| Crystal | System | Theory | Remark | Result |
|---|---|---|---|---|
| the reaction RuCl4* + H* → RuCl3* + HCl* on Ru(0001) precovered with 11.8 H per nm² | 1.02 nm² cell | harmonic transition-state theory on optB88-vdW//rev-vdW-DF2 | the same calculation in rev-vdW-DF2 missed its lab check on clean surfaces' barriers; the barrier may be too high, as the path starts above the reactants' lowest state; the barrier may be too low, as DFT didn't follow the whole path; DFT didn't follow the whole path; may be too fast, as any rise to the separated fragments isn't counted | log10 of the forward reaction rate per site in s⁻¹ at unit coverages and 200 °C -9.7; log10 of the forward reaction rate per site in s⁻¹ at unit coverages and 300 °C -5.4; log10 of the forward reaction rate per site in s⁻¹ at unit coverages and 400 °C -2.5 |
| CH3OH* → CH2OH* + H* on Mo(321) precovered with 9.0 CO/nm² | slab area 1.11 × 10⁻¹⁴ cm² per cell | harmonic transition-state theory on RPBE//rev-vdW-DF2 | the layer has a lower arrangement that the search missed; the search may have missed a lower arrangement of the layer | log10(k_f/s⁻¹) at 200 °C -5.8; log10(k_f/s⁻¹) at 300 °C -2.7; log10(k_f/s⁻¹) at 400 °C -0.5 |
| Mo(C6H6)2(ads) → Mo(C6H6)(ads) + C6H6(ads) on hexagonal MoSi2(10-11) (Si termination) | - | harmonic transition-state theory on RPBE//rev-vdW-DF2 | DFT didn't follow the whole path | log10(k_f/s⁻¹) at 200 °C -2.6; log10(k_f/s⁻¹) at 300 °C 0.1; log10(k_f/s⁻¹) at 400 °C 2.0; log10 of the reverse reaction rate per site in s⁻¹ at unit coverages and 300 °C -17.2; log10 of the reactive sticking probability at 300 °C -15.2 |
| N2H4* → NH2NH* + H* on Ir(111) precovered with 2.9 CH2CHCH2/nm² | slab area 1.03 × 10⁻¹⁴ cm² per cell | harmonic transition-state theory on RPBE//rev-vdW-DF2 | - | log10(k_f/s⁻¹) at 200 °C 4.8; log10(k_f/s⁻¹) at 300 °C 6.1; log10(k_f/s⁻¹) at 400 °C 7.0 |
| surface step Rh(COD)* → Rh(cyclo[CCH2CH2CHCHCH2CH2CH])* + H* on Rh(100) | cod: 1,5-cyclooctadiene | harmonic transition-state theory on r²SCAN+rVV10//rev-vdW-DF2 | the same calculation in rev-vdW-DF2 missed its lab check on barriers | log10(k_f/s⁻¹) at 200 °C 11.6; log10(k_f/s⁻¹) at 300 °C 11.6; log10(k_f/s⁻¹) at 400 °C 11.7; log10 of the reverse reaction rate per site in s⁻¹ at unit coverages and 300 °C 7.2 |
| reaction Ru(C6H6)(chd)* → Ru(cyclo[CCHCHCHCHCH])(chd)* + H* on Al-terminated RuAl(100) precovered with 16.1 H per nm² | 1.61 nm² cell, chd: 1,3-cyclohexadiene | harmonic transition-state theory on RPBE//rev-vdW-DF2 | the barrier may be too high, as the path starts above the reactants' lowest state; may be too fast, as any rise to the separated fragments isn't counted | log10(k_f/s⁻¹) at 200 °C 1.0; log10(k_f/s⁻¹) at 300 °C 3.2; log10(k_f/s⁻¹) at 400 °C 4.7 |
| surface reaction SiICH3(a) → SiCH3(a) + I(a) on the Si termination of HfSi(210) (unit cell axes b < c < a) | - | harmonic transition-state theory on r²SCAN+rVV10//rev-vdW-DF2 | the same calculation in rev-vdW-DF2 missed its lab check on barriers | log10(k_f/s⁻¹) at 200 °C 10.7; log10(k_f/s⁻¹) at 300 °C 11.0; log10(k_f/s⁻¹) at 400 °C 11.3; log10 of the reverse reaction rate per site in s⁻¹ at unit coverages and 300 °C 11.6 |
| the reaction Hf(NH2)Br2* → HfBr2* + NH2* on Hf/N-terminated HfN(100) | - | harmonic transition-state theory on rev-vdW-DF2 | this method missed its lab check on barriers | log10(k_f/s⁻¹) at 200 °C 2.4; log10(k_f/s⁻¹) at 300 °C 4.3; log10(k_f/s⁻¹) at 400 °C 5.6; log10 of the reverse reaction rate per site in s⁻¹ at unit coverages and 300 °C 9.1 |
| the reaction COH* → CO* + H* on Al-terminated NiAl(100) | - | harmonic transition-state theory on rev-vdW-DF2 | this method missed its lab check on barriers; only an estimate, as no saddle converged | log10(k_f/s⁻¹) at 200 °C 5.9; log10(k_f/s⁻¹) at 300 °C 7.0; log10(k_f/s⁻¹) at 400 °C 7.7; log10 of the reverse reaction rate per site in s⁻¹ at unit coverages and 300 °C -4.5 |
| *SiCl2CH2CHCH2 decomposition to *CH2CHCH2 + *SiCl2 over the Ni/Si-terminated (010) facet of NiSi (lattice constants b < a < c) | - | harmonic transition-state theory on RPBE//rev-vdW-DF2 | the saddle has no imaginary mode on a rigid slab | log10(k_f/s⁻¹) at 200 °C 0.2; log10(k_f/s⁻¹) at 300 °C 2.3; log10(k_f/s⁻¹) at 400 °C 3.9; log10 of the reverse reaction rate per site in s⁻¹ at unit coverages and 300 °C 2.5 |
| splitting of surface-bound Ta(CH3O)4 into surface-bound Ta(CH3O)3 and CH3O on the nitrogen-terminated (10-11) face of the epsilon phase of TaN | - | harmonic transition-state theory on RPBE//rev-vdW-DF2 | - | log10(k_f/s⁻¹) at 200 °C 9.4; log10(k_f/s⁻¹) at 300 °C 10.3; log10(k_f/s⁻¹) at 400 °C 10.9; log10 of the reverse reaction rate per site in s⁻¹ at unit coverages and 300 °C 6.3 |
| reaction Cu(hfac)(cod)* → Cu(cod)* + hfac* on Al-terminated θ-CuAl2(001) precovered with 21.9 Cu per nm² | 1.83 nm² cell, cod: 1,5-cyclooctadiene, hfac: hexafluoroacetylacetonate | harmonic transition-state theory on optB88-vdW//rev-vdW-DF2 | the same calculation in rev-vdW-DF2 missed its lab check on clean surfaces' barriers; the surface itself rearranges; the layer rearranges into a lower form than its reference; an adsorbed state may be short-lived; it may split as it lands; the saddle has no imaginary mode on a rigid slab; counts from the reactant's rearranged layer; the layer is metastable; an earlier saddle may be higher; may be too fast, as any rise to the separated fragments isn't counted | log10(k_f/s⁻¹) at 200 °C 10.3; log10(k_f/s⁻¹) at 300 °C 10.6; log10(k_f/s⁻¹) at 400 °C 10.8 |